Formula  Space group  Theory  Conduction-band effective mass [m_0]
Rb2ZrMo3O12  C2/c  DFT (r2SCAN)  2.10
BaYbCo4O7  Cc  r2SCAN+U  30.00
C18H17FN2O  #2  r2SCAN+rVV10  8.00
Au1 Rb3 S2  #167  r2SCAN+rVV10  0.54